Simulation summary

formula & system & functional & remark & ¹⁷O NMR quadrupolar coupling parameter C_Q [MHz] & electric field gradient asymmetry parameter \\
\hline
reduced-density amorphous InGaZnO$_4$ (ρ = 4.75 g cm⁻³) & O atom (bonded to 1 Ga and 2 Zn; 3.26 Å from the defect) at an O vacancy (charge 0; the missing O was bonded to 1 Ga and 2 Zn; nearest metals Ga at 1.5 Å, Zn at 1.7 Å, Zn at 2.8 Å, In at 3.1 Å and Ga at 3.6 Å) & DFT-r2SCAN & such values missed their lab check; a learned potential made the glass & 4.70 & 0.61 \\